DFT results

When the (110) surface of Sc2NiGa (space group P4/mmm) (6.8 Å film) is calculated with HISS (remark: doubtful), the DOS near E_F (about ±0.2 eV) is 0.396 states/eV per atom.